At the AM05 level, tetragonal intermetallic ScMn2Ga4 (I4/mmm, no. 139) shows an electronic DOS in a window of about ±0.2 eV centered on the Fermi energy of 0.633 states/eV per atom, an electron spin polarization in an energy window around EF of -2.00 % and a maximum atom-resolved spin moment of 2.408 μ_B.
At the optB88-vdW level, V4MnIr5 (P4/mmm) (remark: doubtful: the result may owe much to the strain of another method's geometry) shows an electronic DOS in a window of about ±0.2 eV centered on the Fermi energy of 1.207 states/eV per atom, an electron spin polarization in an energy window around EF of 3.62 % and a maximum atom-resolved spin moment of 3.356 μ_B.
According to HSE06, HfTaW2Si4 (Pmmm) has an electronic DOS in a window of about ±0.2 eV centered on the Fermi energy of 0.423 states/eV per atom.
At the TASK level, rhombohedral intermetallic W2PtAl3 (R-3m, no. 166) shows an electronic DOS in a window of about ±0.2 eV centered on the Fermi energy of 0.440 states/eV per atom.
At the r2SCAN level, orthorhombic manganese zirconium oxide MnZr3O (Cmcm, no. 63) shows an electronic DOS in a window of about ±0.2 eV centered on the Fermi energy of 0.544 states/eV per atom, a modulus of rigidity (Hill average) of 90.18 GPa, an isotropic Young's modulus in the Voigt–Reuss–Hill (VRH) scheme of 228.4 GPa, a Poisson's ratio (Voigt–Reuss–Hill average) of 0.267, an aggregate compressional wave velocity VP of 6.322 km s⁻¹ and a vt (polycrystal) of 3.567 km s⁻¹.
At the rev-vdW-DF2 level, tetragonal Sr2CuO2Cl2 (I4/mmm, no. 139) shows an electronic DOS in a window of about ±0.2 eV centered on the Fermi energy of 0.124 states/eV per atom.
According to r2SCAN, tetragonal intermetallic NiAu3In (I4mm, no. 107) (-1% biaxial strain in the (100) plane) has an electronic DOS in a window of about ±0.2 eV centered on the Fermi energy of 0.501 states/eV per atom, a ΔE vs. the undeformed cell of -0.127 meV/atom and an average in-plane stress (tensile positive) of 0.091 GPa.
At the r2SCAN level, orthorhombic intermetallic Y4PtAl3 (Pmm2, no. 25) (-4.5% biaxial strain in the (010) plane) shows an electronic DOS in a window of about ±0.2 eV centered on the Fermi energy of 0.739 states/eV per atom, a ΔE vs. the undeformed cell of 40.11 meV/atom and an average in-plane stress (tensile positive) of -6.328 GPa.
At the OFR2 level, tetragonal intermetallic MnFe7 (I4/mmm, no. 139) shows an electronic DOS in a window of about ±0.2 eV centered on the Fermi energy of 0.708 states/eV per atom, an electron spin polarization in an energy window around EF of 36.71 % and a maximum atom-resolved spin moment of 2.347 μ_B.
At the r2SCAN level, orthorhombic intermetallic FeIr2Co (Pmmn, no. 59) shows an electronic DOS in a window of about ±0.2 eV centered on the Fermi energy of 1.005 states/eV per atom, an electron spin polarization in an energy window around EF of 39.72 % and a maximum atom-resolved spin moment of 2.686 μ_B.
At the TM level, hexagonal intermetallic Ca3Au2AgTl3 (P-62m, no. 189) (+1.5% biaxial strain in the (0001) plane) (remark: doubtful) shows an electronic DOS in a window of about ±0.2 eV centered on the Fermi energy of 0.542 states/eV per atom.
At the r2SCAN level, Sc2InB2N5 (R3m) (at 1.5 GPa) shows an electronic DOS in a window of about ±0.2 eV centered on the Fermi energy of 0.366 states/eV per atom.
According to r2SCAN, tetragonal intermetallic CuAuSn (I4/mmm, no. 139) (+1.2% uniaxial strain along [100]) has an electronic DOS in a window of about ±0.2 eV centered on the Fermi energy of 0.284 states/eV per atom, a ΔE vs. the undeformed cell of 0.664 meV/atom and a uniaxial tensile stress (negative in compression) of 0.924 GPa.
According to WC, rhombohedral chromium cobalt fluoride CrCoF6 (R-3, no. 148) has an electronic DOS in a window of about ±0.2 eV centered on the Fermi energy of 0.691 states/eV per atom, an electron spin polarization in an energy window around EF of -100 % and a maximum atom-resolved spin moment of 2.881 μ_B.
At the MS-PBEl level, tetragonal Pd6SbTe2 (I4mm, no. 107) (+1% biaxial strain in the (001) plane) shows an electronic DOS in a window of about ±0.2 eV centered on the Fermi energy of 0.476 states/eV per atom.
According to PBEsol, tetragonal intermetallic Ta2Ru4NiIr (P4/mmm, no. 123) has an electronic DOS in a window of about ±0.2 eV centered on the Fermi energy of 0.989 states/eV per atom.
According to PBEsol, tetragonal intermetallic Hf2ReRh (P4/mmm, no. 123) (on the lattice of Hf2MnRh) has an electronic DOS in a window of about ±0.2 eV centered on the Fermi energy of 0.297 states/eV per atom, an average electron speed at the Fermi level of 4.700 10⁵ m/s, a modulus of rigidity (Hill average) of 110.9 GPa, an isotropic Young's modulus in the Voigt–Reuss–Hill (VRH) scheme of 293.5 GPa, an elastic stiffness constant C11 of 449.4 GPa and an elastic stiffness constant C12 of 201.5 GPa.
At the LDA level, rhombohedral manganese platinum sulfide MnPtS2 (R-3m, no. 166) shows an electronic DOS in a window of about ±0.2 eV centered on the Fermi energy of 0.450 states/eV per atom, an average electron speed at the Fermi level of 3.945 10⁵ m/s, an electron spin polarization in an energy window around EF of 38.61 %, a maximum atom-resolved spin moment of 1.750 μ_B and a μ_orb of the most magnetic element of 0.020 μ_B.
According to HSE06, Mn2CoSn (F-43m) (at 20 GPa) (remark: doubtful: the cells may be in different spin or electronic states, so their differences needn't come from the stated change) has an electronic DOS in a window of about ±0.2 eV centered on the Fermi energy of 0.306 states/eV per atom, an electron spin polarization in an energy window around EF of 2.60 % and a maximum atom-resolved spin moment of 3.878 μ_B.
According to MS-B86bl, MnIrCoAl (P4/nmm) has an electronic DOS in a window of about ±0.2 eV centered on the Fermi energy of 0.626 states/eV per atom, an electron spin polarization in an energy window around EF of 72.85 % and a maximum atom-resolved spin moment of 3.164 μ_B.
At the PBEsol level, monoclinic Ga3Al2N2Sb3 (Cm, no. 8) shows an electronic DOS in a window of about ±0.2 eV centered on the Fermi energy of 0.176 states/eV per atom.
According to LDA, monoclinic TaTi2S2Se4 (Cm, no. 8) has an electronic DOS in a window of about ±0.2 eV centered on the Fermi energy of 0.465 states/eV per atom.
At the vdW-DF3-opt2 level, hexagonal Zr4GeC2Se (P-6m2, no. 187) shows an electronic DOS in a window of about ±0.2 eV centered on the Fermi energy of 0.360 states/eV per atom.
At the HSE06 level, Ba2HfNbSe6 (P4/mmm) shows an electronic DOS in a window of about ±0.2 eV centered on the Fermi energy of 0.208 states/eV per atom.